Simulation summary

compound	system	functional	remark	relative decrease in lattice thermal conductivity κL at 300 K [%]	added lattice thermal resistivity Δ(1/κL) at 300 K [m K/kW]
4H-silicon carbide	antimony dopant on a carbon site, polytype 4H, site C_h, q = +1, N_def = 1E20 cm^-3, carrier scattering excluded, direction-averaged	HSE06 (partly with r²SCAN force constants) + T-matrix and Boltzmann transport	the same calculation in r2SCAN missed its lab check on dopants that give free carriers; the defect's scattering is probably a little low; from a small supercell, whose images affect the defect strongly	68	4.5